Calculated properties

At the HSE06 hybrid DFT level, monoclinic Na2CN2(1 0 0) surface in C2/m (slab thickness = 11.8 Å) shows a calculated energy band gap of 3.4 eV. According to HSE06 hybrid DFT, tetragonal InPd2Zr2Sb in I-42d has a lattice parameter along the a axis of 6.330 Å, a lattice parameter c of 12.72 Å, a ρ of 8.234 g/cm³, a mean nearest-neighbour distance of 2.735 Å and a mean separation ⟨d⟩ between antimony and its 4 closest neighbors of 2.718 Å. At the r2SCAN meta-GGA level, a 2D form of orthorhombic GaInSe2 in Pmm2 (2 monolayers) shows a calculated energy band gap of 1.7 eV. According to WC, tetragonal IrW(1 1 0) surface in P4/mmm (slab thickness = 7.8 Å) has a mean density of states in a window of roughly ±0.2 eV centred on EF of 0.963 states/eV per atom. At the HSE06 hybrid DFT level, Cl on the Se site (ClSe) (site 2 of 5) in triclinic ZnCd5Se5Te in P1 (1 out of 10) shows a calculated largest eigenvalue gap in the neighborhood of the Fermi level of 1.334 eV and a calculated E_gap (HOMO-LUMO) of 0.000 eV. According to r2SCAN meta-GGA, neutral antisite Pd on the S sublattice (PdS) in β-Mn-type Ag2Pd3S (simulation box of 24 atoms) has a mean density of states in a window of roughly ±0.4 eV centred on EF of 0.409 states/eV per atom. According to MACE-MPA-0 (machine-learned potential), triclinic SnCd3Zn3Ge5As12 in P1 has a transverse acoustic velocity vT in polycrystalline form of 2.014 km s⁻¹ and a θD^el of 228.9 K. According to vdW-DF-cx, vanadium on the W site (next to 8 W) in tetragonal W5Ta4 in I4/mmm (1 out of 15) (remark: doubtful: it includes the strain energy of another functional's geometry) has a substitution energy of 0.3 eV. At the r2SCAN+SOC level, Sb substituting for Se in Pb2Cd2S3Se in R-3m (1 in 4) (remark: doubtful: it includes the strain energy of another functional's geometry) shows a substitution energy of 2.1 eV. At the GGA-PBEsol level, a neutral Ga interstitial in MgZn6Ga2 in Immm (27-atom cell, from the pure elements) shows a formation energy of 0.4 eV. According to r2SCAN meta-GGA, a neutral Zn vacancy (site 2 of 5) in Mg2CdZn5O8 in P3m1 (64-atom cell) has a calculated largest eigenvalue gap in the neighborhood of the Fermi level of 0.454 eV and a calculated E_gap (HOMO-LUMO) of 0.000 eV. At the GGA-PBEsol level, neutral antisite In on the Y sublattice (InY) (8-fold site) in tetragonal In4ScY3 in P4/mmm (pure-element reservoirs, 32-atom supercell) shows a formation energy of 1.1 eV. At the r2SCAN+SOC level, tetragonal Zn5PdPt4 in P4/mmm shows a mean density of states in a window of roughly ±0.2 eV centred on EF of 0.215 states/eV per atom. According to HISS, monoclinic Sr2ZnNBi in P2_1/m has a CBM effective mass of 0.12 m_e. According to PBEsol+DMFT, FeGeO3 clinopyroxene(1 1 0) surface (slab thickness = 13.0 Å) has a calculated energy band gap of 1.6 eV. According to SCAN+rVV10, Bi substituting for Ca in SrCa2As2 in P-3m1 (1 in 12) (remark: doubtful: it includes the strain energy of another functional's geometry) has a substitution energy of 2.7 eV.